DFT results

compound	symmetry	theory	remark	heat of formation [eV atom⁻¹]
orthorhombic BaAg$_2$	Cmmm, #65	r2SCAN	doubtful: it includes the strain energy of another functional's geometry	-0.28
rhombohedral Ag2 Mn1 O6 W1	R3	LAK	doubtful: it includes the strain energy of another functional's geometry	-1.69
hexagonal Hf$_4$AlC$_2$Se	P$\bar{6}$m2, #187	PET-MAD-S 1.6 (machine-learned potential)	-	-1.05
rhombohedral Mg$_2$Zn$_5$Se$_2$Te$_5$	R3m, #160	r2SCAN	-	-0.78
trigonal Rh$_3$Pt$_2$Ni	P3m1, #156	SevenNet-l3i5 (machine-learned potential)	not the ground state	0.02
C6H12N2S4	P-1	rVV10	-	-0.14
cubic Pb2ScNbO6	Fm-3m	HSE06	-	-2.37
BaNi3	R-3m	TPSS	doubtful: it includes the strain energy of another functional's geometry	0.06
rhombohedral Ta$_4$Mo$_3$	R3m, #160	PET-OMAD-S (machine-learned potential)	-	-0.11
trigonal Mo$_2$IrO$_6$	P$\bar{3}$m1, #164	r2SCAN	not the ground state	-1.45
TaFeCo4	F-43m	PET-OMat-S (machine-learned potential)	-	-0.10
monoclinic Pb$_3$SeTe$_2$	C2/c, #15	MACE-MPA-0 (machine-learned potential)	-	-0.47
RuSn2	I4/mcm	r2SCAN	-	-0.09
monoclinic RbAg$_2$TlSe$_2$	C2/m, #12	r2SCAN	-	-0.56
tetragonal Sr$_2$IrH$_5$	I4mm, #107	PBEsol	-	-0.64
cubic CoPtPdCu	F$\bar{4}$3m, #216	PBEsol	-	0.03